Simulation summary

monoclinic ordered WS<sub>0.5</sub>Se<sub>1.5</sub> (space group C2/m, #12), Cl dopant on a Se site (Cl<sub>Se</sub>) (site 2 of 3), 16.7% Cl
functional: r²SCAN+rVV10
remark: doubtful
net spin magnetic moment per cell: 0.143 μ_B
largest atomic spin magnetic moment: 0.069 μ_B

Ba2NaOsO6 (space group Fm-3m), neutral O vacancy, 30-atom cell
functional: HSE
net spin magnetic moment per cell: 5 μ_B
largest atomic spin magnetic moment: 0.767 μ_B

CuInS2 (space group P63/mmc), Ni substituting for Cu, 1 in 8
functional: GGA-PBE
net spin magnetic moment per cell: 1 μ_B
largest atomic spin magnetic moment: 0.738 μ_B

monoclinic Y<sub>3</sub>GaAlN<sub>5</sub> (space group Cm, #8), neutral vacant Y site (Va<sub>Y</sub>) (site 3 of 3), 30-atom cell
functional: GGA-PBEsol
remark: doubtful: the moment doesn't fit the electron count, so bands are partly filled on this k-mesh
net spin magnetic moment per cell: 1.892 μ_B
largest atomic spin magnetic moment: 0.268 μ_B

monoclinic NaOH, neutral vacant H site (Va<sub>H</sub>), 24-atom cell
functional: GGA-PBEsol
net spin magnetic moment per cell: 1 μ_B

SrSnN2 (space group P4/nmm), Bi substituting for Sn, 1 in 8
functional: GGA-PBE
remark: doubtful
net spin magnetic moment per cell: 0.082 μ_B
largest atomic spin magnetic moment: 0.012 μ_B

rhombohedral ordered LiCl<sub>0.5</sub>I<sub>0.5</sub> (space group R-3m, #166), neutral vacant I site (Va<sub>I</sub>), 28-atom cell
functional: DFT-LDA
net spin magnetic moment per cell: 1 μ_B
largest atomic spin magnetic moment: 0.018 μ_B

spinel ZnGa<sub>2</sub>O<sub>4</sub> (space group Fd-3m, #227), neutral vacant Zn site (Va<sub>Zn</sub>), 28-atom cell
functional: DFT-LDA
net spin magnetic moment per cell: 2 μ_B
largest atomic spin magnetic moment: 0.275 μ_B

orthorhombic ordered Mg<sub>0.75</sub>Zn<sub>0.25</sub>O (space group Pmm2, #25), N dopant on an O site (N<sub>O</sub>) (site 4 of 4), 1 in 16
functional: GGA-PBEsol
remark: doubtful: the moment doesn't fit the electron count, so bands are partly filled on this k-mesh
net spin magnetic moment per cell: 0.515 μ_B
largest atomic spin magnetic moment: 0.167 μ_B

rhombohedral NiBr<sub>2</sub> (space group R-3m, #166), In dopant on a Ni site (In<sub>Ni</sub>), 25% In
functional: LDA (VWN)
net spin magnetic moment per cell: 5.015 μ_B
largest atomic spin magnetic moment: 1.226 μ_B

triclinic Al<sub>5</sub>PAs<sub>2</sub>Sb<sub>2</sub> (space group P1, #1), S dopant on an As site (S<sub>As</sub>) (site 1 of 2), 1 in 6
functional: GGA-PBE
remark: doubtful
net spin magnetic moment per cell: 0.143 μ_B
largest atomic spin magnetic moment: 0.002 μ_B

monoclinic ordered Cd<sub>0.5</sub>Zn<sub>0.5</sub>O (space group Cm, #8), Mn dopant on a Zn site (Mn<sub>Zn</sub>), under +3% of biaxial strain in the (10-10) plane (on the ordered crystal's own axes), 25% Mn
functional: r²SCAN
net spin magnetic moment per cell: 4.978 μ_B
largest atomic spin magnetic moment: 3.926 μ_B